DFT results

Formula & System & Functional & Intensity-weighted band center in the harmonic approximation [cm⁻¹] \\
\hline
2×1-reconstructed (100) face of silicon with each row consisting of identically oriented NH$_2$–Si–Si–H dimers & band of the rock of NH2 bonded to Si (3 modes per cell) at the reacting site before the step N-H* + SiMe3(NMe2) → N-SiMe3* + HNMe2, 1.2 nm² per periodic cell & PBEsol & 828 \\